Calculated properties

Formula; Space group; System; Theory; Remark; Result
individual Ru atom on an uncovered InAs(110) substrate; -; -; r2SCAN+rVV10; functionals disagree on its spin; "shortest distance to an As atom at the transition state of the lowest-barrier hop 2.30 Å; zTS − z_top(clean) for the lowest-barrier hop 1.61 Å; Bader charge at the saddle point of the lowest-barrier hop -0.02 e; abs(ms) of the adatom from Hirshfeld partitioning, saddle point of the lowest-barrier hop 1.82 μB"
pristine Ru(0001); -; ordered monolayer of the thiol C11H24OS (R-SH → RS* + ½ H2, R = 11-hydroxyundecyl); r2SCAN+rVV10 on rev-vdW-DF2 geometries; "not checked against measurements; a small difference, which magnifies errors"; "energy change per molecule added on taking the packing density from 3.97 to 4.54 per nm² (negative if energy is released) -3.2 eV; energy change per molecule added on taking the packing density from 4.54 to 5.29 per nm² (negative if energy is released) -2.5 eV"
InGaZnO₄ in the amorphous phase; -; O atom (bonded to 2 Ga and 1 Zn at 1.87 to 2.00 Å), defect-free, melt-quenched sample 1; LAK on r2SCAN geometries; "such values missed their lab check; a learned potential made the glass"; ¹⁷O quadrupole coupling constant (C_Q) 5.04 MHz
SiC; P63mc; Sb on Si's site at the stacking fault (4,1) on (0001), 4H polytype, Zhdanov numbers counted towards the Si face, charge +1, relative to its hexagonal site in the bulk on the polar fault's lower-energy side; HSE06 on r2SCAN geometries (VASP); "not checked against measurements; uncertain by about 0.005 eV from the potential step across the fault"; "site energy at 0.3 Å from the fault center toward the cation face (cubic stacking) 0.123 eV; site energy at 2.2 Å from the fault center toward the anion face (cubic stacking) 0.049 eV; site energy at 4.7 Å from the fault center toward the anion face (cubic stacking) 0.020 eV"